orthorhombic ScRuIn in Cmcm | r2SCAN | 450 nm reflectance 51 % | 550 nm reflectance 54 % | 633 nm reflectance 51 % | 650 nm reflectance 51 %
tetragonal ZrTa₄Mo₅ in P4/mmm | r2SCAN | 450 nm reflectance 48 % | 550 nm reflectance 51 % | 633 nm reflectance 54 % | 650 nm reflectance 56 %
Mg2PdZn2 in C2/c | r2SCAN | 450 nm reflectance 66 % | 550 nm reflectance 66 % | 633 nm reflectance 75 % | 650 nm reflectance 76 %
tetragonal La₂Pd₄Zn₃Sn in P-4m2 | r2SCAN | 450 nm reflectance 44 % | 550 nm reflectance 58 % | 633 nm reflectance 64 % | 650 nm reflectance 64 %
Y5In3 in P63/mcm | r2SCAN | 450 nm reflectance 40 % | 550 nm reflectance 50 % | 633 nm reflectance 58 % | 650 nm reflectance 57 %
monoclinic PtTe₅ in C2/m | r2SCAN+rVV10 | 450 nm reflectance 67 % | 550 nm reflectance 77 % | 633 nm reflectance 78 % | 650 nm reflectance 77 %
rhombohedral Sc₃HfZr₄N₈ in R-3m | r2SCAN | 450 nm reflectance 4 % | 550 nm reflectance 83 % | 633 nm reflectance 89 % | 650 nm reflectance 90 %
tetragonal ZrRu₄Al₃ in P4/mmm | r2SCAN | 450 nm reflectance 44 % | 550 nm reflectance 35 % | 633 nm reflectance 34 % | 650 nm reflectance 35 %
Mg8Al in I4/mmm | r2SCAN | 450 nm reflectance 91 % | 550 nm reflectance 91 % | 633 nm reflectance 90 % | 650 nm reflectance 90 %
orthorhombic La₂Si₂I in Imma | r2SCAN+rVV10 | 450 nm reflectance 32 % | 550 nm reflectance 39 % | 633 nm reflectance 46 % | 650 nm reflectance 47 %
Ca2RhGa in P21/m | r2SCAN | 450 nm reflectance 51 % | 550 nm reflectance 51 % | 633 nm reflectance 50 % | 650 nm reflectance 52 %
tetragonal TaSb in P4/nmm | r2SCAN+rVV10 | 450 nm reflectance 51 % | 550 nm reflectance 55 % | 633 nm reflectance 53 % | 650 nm reflectance 53 %
rhombohedral BaRhZn₂ in R3m | r2SCAN | 450 nm reflectance 57 % | 550 nm reflectance 58 % | 633 nm reflectance 57 % | 650 nm reflectance 58 %
Y4GaGe3 in Pmm2 | r2SCAN | 450 nm reflectance 44 % | 550 nm reflectance 43 % | 633 nm reflectance 40 % | 650 nm reflectance 39 %
cubic MgHfAuZn in F-43m | r2SCAN | 450 nm reflectance 41 % | 550 nm reflectance 44 % | 633 nm reflectance 55 % | 650 nm reflectance 57 %
tetragonal SrRhAuGa₂ in P4/nmm | r2SCAN | 450 nm reflectance 55 % | 550 nm reflectance 66 % | 633 nm reflectance 64 % | 650 nm reflectance 63 %
orthorhombic La₅RhZn₂ in Pbam | r2SCAN | 450 nm reflectance 54 % | 550 nm reflectance 59 % | 633 nm reflectance 60 % | 650 nm reflectance 61 %
trigonal Ti₂Rh₃Ga in P-3m1 | r2SCAN | 450 nm reflectance 47 % | 550 nm reflectance 47 % | 633 nm reflectance 45 % | 650 nm reflectance 45 %
monoclinic Y₂AgZn₂ in C2/m | r2SCAN | 450 nm reflectance 46 % | 550 nm reflectance 56 % | 633 nm reflectance 62 % | 650 nm reflectance 64 %
monoclinic NiRh₂B₂ in C2/c | r2SCAN | 450 nm reflectance 46 % | 550 nm reflectance 54 % | 633 nm reflectance 56 % | 650 nm reflectance 56 %
hexagonal Zr₃RuRh₂Ga₃ in P-62m | r2SCAN | 450 nm reflectance 53 % | 550 nm reflectance 51 % | 633 nm reflectance 45 % | 650 nm reflectance 45 %
tetragonal ordered IrGa₀.₇₅Al₀.₂₅ in P4/mmm | r2SCAN | 450 nm reflectance 43 % | 550 nm reflectance 45 % | 633 nm reflectance 48 % | 650 nm reflectance 49 %
tetragonal CaAu₄Al₈Si in P4mm | r2SCAN | 450 nm reflectance 49 % | 550 nm reflectance 33 % | 633 nm reflectance 34 % | 650 nm reflectance 40 %
tetragonal TiNi₉Si₂ in P4/mmm | r2SCAN | 450 nm reflectance 60 % | 550 nm reflectance 61 % | 633 nm reflectance 68 % | 650 nm reflectance 68 %
HfFeIr in Imma | r2SCAN | 450 nm reflectance 57 % | 550 nm reflectance 56 % | 633 nm reflectance 58 % | 650 nm reflectance 58 %
monoclinic Ba₂Ag₂Au in C2/m | r2SCAN | 450 nm reflectance 47 % | 550 nm reflectance 50 % | 633 nm reflectance 57 % | 650 nm reflectance 57 %
orthorhombic SrNiAl₃ in Pnma | r2SCAN | 450 nm reflectance 55 % | 550 nm reflectance 51 % | 633 nm reflectance 53 % | 650 nm reflectance 52 %
orthorhombic Ni₄Pd in Immm | r2SCAN | 450 nm reflectance 68 % | 550 nm reflectance 71 % | 633 nm reflectance 72 % | 650 nm reflectance 72 %
Mg2NbB6 in P6/mmm | r2SCAN | 450 nm reflectance 42 % | 550 nm reflectance 42 % | 633 nm reflectance 42 % | 650 nm reflectance 42 %
tetragonal NbPd₅As in P4/mmm | r2SCAN | 450 nm reflectance 56 % | 550 nm reflectance 56 % | 633 nm reflectance 62 % | 650 nm reflectance 63 %
tetragonal Ti₄WRu₅ in P4/mmm | r2SCAN | 450 nm reflectance 62 % | 550 nm reflectance 58 % | 633 nm reflectance 57 % | 650 nm reflectance 57 %
BaPtBiSb in Cmcm | r2SCAN+rVV10 | 450 nm reflectance 46 % | 550 nm reflectance 49 % | 633 nm reflectance 47 % | 650 nm reflectance 47 %